Calculated properties

Compound; Space group; Case; Theory; Remark; Result
amorphous SiO2 with 4.1 OH groups/nm²; -; "O atom (in a molecule with no bond to the surface; bonded to H and P; donating an H bond to O) of intact adsorbed BuPO3H2, adsorption density 0.69 nm⁻²"; PBEsol ΔSCF on r2SCAN+rVV10 geometries; "not checked against measurements; one small patch, and a learned potential made the glass; the surface is metastable, as it has a lower form"; core-level O 1s binding-energy shift (relative to O bonded to H and P in gaseous BuPO3H2) -0.71 eV
amorphous InGaO_x (In/Ga = 1/1); -; random atom, no defects introduced; HSE06 ΔSCF on r2SCAN geometries; "not checked against measurements; a learned potential made the glass"; "mean O 1s binding energy of 32 sites minus that of all O atoms in the defect-free film 0.05 eV; lowest O 1s core-level shift among 32 sites, relative to the mean O 1s binding energy of the defect-free film -0.89 eV; O 1s core-level binding energy shift relative to the O average in the defect-free film (maximum over 32 sites) 1.09 eV; O 1s XPS BE shift variability between sites (1 SD, n = 32) 0.48 eV; average O 1s BE shift for the 7 sites with 2 In and 1 Ga nearest neighbors (vs. the O mean in the defect-free film) -0.38 eV; average O 1s BE shift for the 6 sites with 2 In and 2 Ga nearest neighbors (vs. the O mean in the defect-free film) 0.44 eV"
amorphous In-Ga-Zn oxide (In:Ga:Zn = 2:2:1); -; "O atom (neighbours In at 2.09 Å (which has 5 O), In at 2.10 Å (6 O), In at 2.10 Å (3 O); 3.03 Å from the defect) at interstitial H (charge -1; as H on metal; nearest metals In at 1.7 Å, In at 3.1 Å, In at 3.2 Å, Ga at 3.4 Å and Ga at 3.5 Å)"; HSE06 ΔSCF on r2SCAN geometries; "not checked against measurements; a learned potential made the glass; usually not the lowest form at this charge; includes a lasting rearrangement of the glass; without the cell's charged background, about 0.2 eV higher per unit of positive charge"; core-electron binding energy shift ΔCEBE of O 1s from the O mean in the defect-free film -1.01 eV
Si(100)-2×1 surface saturated with H–Si–Si–OH dimers, all oriented the same way within a row; -; "O atom (bonded to C and Al; accepting an H bond from O) of intact adsorbed AlMe2(OiPr), adsorption density 0.85 nm⁻²"; HSE06 ΔSCF on r2SCAN+rVV10 geometries; not checked against measurements; O 1s CLS vs. the central O of C–O–Al in gaseous Me2AlOiPr -1.45 eV
InGaZnO4 in the amorphous state; -; "O atom (neighbours Ga at 1.81 Å (which has 4 O), In at 2.06 Å (5 O), In at 2.14 Å (5 O); 2.72 Å from the defect) at interstitial H (charge -1; as H on metal; nearest metals In at 1.8 Å, In at 2.0 Å, Ga at 3.0 Å, Ga at 3.0 Å and In at 3.1 Å)"; HSE06 ΔSCF on r2SCAN geometries; "not checked against measurements; a learned potential made the glass; usually not the lowest form at this charge; includes a lasting rearrangement of the glass; without the cell's charged background, about 0.2 eV higher per unit of positive charge"; core-electron binding energy shift ΔCEBE of O 1s from the O mean in the defect-free film -0.39 eV
bixbyite indium sesquioxide; Ia-3; Zr-for-In substitution (ZrIn), charge +1, on the In site with 6 O at 2.13 to 2.23 Å, atom: O with 1 Zr at 2.10 Å and 3 In at 2.19 to 2.30 Å, 2.1 Å from the defect; r2SCAN ΔSCF; such values missed their lab check; "O 1s core-electron binding energy shift (ΔCEBE) relative to the pristine lattice 0.58 eV; O 1s initial-state CLS vs. defect-free bulk 0.53 eV; ΔE_B(O 1s) due to final-state effects (vs. the pristine host) 0.05 eV"
Ir(111)-(2×2) with 0.25 ML of O in fcc sites; -; "O atom (in C3H5O; bonded to C, and to Ir of the surface) of reacted EtCOOH (split into C3H5O (on Ir and O) and OH (on Ir)), adsorption density 0.98 nm⁻²"; PBEsol ΔSCF on r2SCAN+rVV10 geometries; "not checked against measurements; other products may be lower"; core-level O 1s binding-energy shift (relative to O bonded to C in gaseous EtCOOH, after adding the adsorbate-free surface's work function) -1.14 eV
amorphous GaZnO_x (Ga/Zn = 1/2); -; "O atom (neighbours Ga at 1.81 Å (which has 4 O), Zn at 1.91 Å (4 O), Zn at 1.94 Å (4 O); 3.72 Å from the defect) at an O vacancy holding one H (charge +1; as H on metal; the missing O was bonded to 2 Ga and 1 Zn; nearest metals Ga at 1.7 Å, Zn at 2.9 Å, Ga at 3.0 Å, Zn at 3.4 Å and Zn at 3.4 Å)"; HSE06 ΔSCF on r2SCAN geometries; "not checked against measurements; a learned potential made the glass; without the cell's charged background, about 0.2 eV higher per unit of positive charge"; core-electron binding energy shift ΔCEBE of O 1s from the O mean in the defect-free film 0.11 eV